Compound  Space group  System  Method  Remark  Result
CsSrH2F  P4/mmm  at 0.5 GPa  PET-MAD-S 1.6 (machine-learned potential)  -  lowest ω_opt(Γ) (< 0 if imaginary) 47.19 cm⁻¹
NiSe4W  P2/c  -  r2SCAN  -  lowest ω_opt(Γ) (< 0 if imaginary) -64.10 cm⁻¹
B2NP  P3m1  +2% biaxial strain in the (10-10) plane  PET-OMAD-S (machine-learned potential)  -  lowest ω_opt(Γ) (< 0 if imaginary) 261.5 cm⁻¹
L21 AlPd2Zr  -  -  PET-OMat-S (machine-learned potential)  -  lowest ω_opt(Γ) (< 0 if imaginary) 54.12 cm⁻¹
Zr4Sc2C3  C2/m  -  PET-MAD-S 1.6 (machine-learned potential)  -  lowest ω_opt(Γ) (< 0 if imaginary) 151.5 cm⁻¹
Au3PS4  Pmn21  -  r2SCAN  doubtful: it relaxed to a cell whose proportions differ from the given one's by over 8%  lowest ω_opt(Γ) (< 0 if imaginary) -54.80 cm⁻¹
Cu7Rh  P4/mmm  -  PBEsol  -  lowest ω_opt(Γ) (< 0 if imaginary) 122.3 cm⁻¹; phonon-induced electrical resistivity parallel to the basal plane at room temperature 5.860 micro-ohm cm; ρ_c (phonon-limited, 300 K) 5.626 micro-ohm cm; electron-phonon interaction constant lambda 0.155; electronic mean free path at room temperature 18.09 nm
LuCoH6  R-3m  on the lattice of LaCoH6  GAM  -  lowest ω_opt(Γ) (< 0 if imaginary) -317.3 cm⁻¹; average high-frequency dielectric constant 7.686; zero-frequency electronic refractive index (directional average) 2.772; optical anisotropy Δn (n_e − n_o) 0.186
Au2GaLuS4  I-4  -  r2SCAN+D4  -  lowest ω_opt(Γ) (< 0 if imaginary) -42.59 cm⁻¹
CuMoNbTi  F-43m  -  BEEF-vdW  -  lowest ω_opt(Γ) (< 0 if imaginary) 172.1 cm⁻¹
BiNY2  P4/nmm  -  r2SCAN  -  lowest ω_opt(Γ) (< 0 if imaginary) 51.19 cm⁻¹
AgAuSb4  P2/m  -  r2SCAN  -  lowest ω_opt(Γ) (< 0 if imaginary) 58.33 cm⁻¹
Pb4Si3C  P3m1  -  PET-OMAD-S (machine-learned potential)  -  lowest ω_opt(Γ) (< 0 if imaginary) 17.05 cm⁻¹
AgB2CuS4  I-4  +2.4% biaxial strain in the (100) plane  PET-OMat-S+D3(BJ) (machine-learned potential)  -  lowest ω_opt(Γ) (< 0 if imaginary) 53.77 cm⁻¹
Au2ZnGeTe4  I-4  -  r2SCAN  -  lowest ω_opt(Γ) (< 0 if imaginary) 18.73 cm⁻¹
PPdY  P63/mmc  -  AM05  -  lowest ω_opt(Γ) (< 0 if imaginary) 62.66 cm⁻¹
Zr2InN  P63/mmc  -0.75% biaxial strain in the (0001) plane  r2SCAN  -  lowest ω_opt(Γ) (< 0 if imaginary) 65.86 cm⁻¹
InPSZn  R3m  on the lattice of ZnGaPS  PBEsol  -  lowest ω_opt(Γ) (< 0 if imaginary) 34.61 cm⁻¹
BaP2S8Ti  P-3  -  PET-OMat-S+D3(BJ) (machine-learned potential)  -  lowest ω_opt(Γ) (< 0 if imaginary) 37.31 cm⁻¹
Cu2Ga2S5  P-3m1  on the lattice of Mn2Ga2S5  r2SCAN+rVV10  -  lowest ω_opt(Γ) (< 0 if imaginary) -82.00 cm⁻¹
AgAsSe4Zn  I-4  -  r2SCAN  -  lowest ω_opt(Γ) (< 0 if imaginary) 45.38 cm⁻¹
Pd3Se2  R32  at 2.5 GPa  HSE06  -  lowest ω_opt(Γ) (< 0 if imaginary) 118.8 cm⁻¹
Al4InSb5  Imm2  -  PBEsol  -  lowest ω_opt(Γ) (< 0 if imaginary) 40.83 cm⁻¹
Pt5Ru  C2/m  -  PET-MAD-S 1.6 (machine-learned potential)  -  lowest ω_opt(Γ) (< 0 if imaginary) 75.31 cm⁻¹
HfPtS6Zr  P3m1  -  r2SCAN+D3(BJ)  -  lowest ω_opt(Γ) (< 0 if imaginary) 22.94 cm⁻¹
Ga2BiSbO8  Immm  -  r2SCAN  -  lowest ω_opt(Γ) (< 0 if imaginary) 73.04 cm⁻¹
manganese hexafluorotitanate  Fm-3m  -2% uniaxial strain along [111]  PBEsol  -  lowest ω_opt(Γ) (< 0 if imaginary) -36.81 cm⁻¹
Ag3Cl4Cu  I-42m  +2.4% biaxial strain in the (100) plane  MACE-MPA-0 (machine-learned potential)  -  lowest ω_opt(Γ) (< 0 if imaginary) 30.39 cm⁻¹
Au2CuTa4  Cmmm  -  PBEsol  -  lowest ω_opt(Γ) (< 0 if imaginary) 56.13 cm⁻¹
VPt  P4/mmm  +1% uniaxial strain along [001]  HSE06  -  lowest ω_opt(Γ) (< 0 if imaginary) 170.4 cm⁻¹
Fe2PtPd  P4/mmm  +1.6% biaxial strain in the (001) plane  PBEsol  -  lowest ω_opt(Γ) (< 0 if imaginary) 112.2 cm⁻¹
AuNiTe  F-43m  on the lattice of NiCuTe  MACE-MPA-0 (machine-learned potential)  -  lowest ω_opt(Γ) (< 0 if imaginary) 145.5 cm⁻¹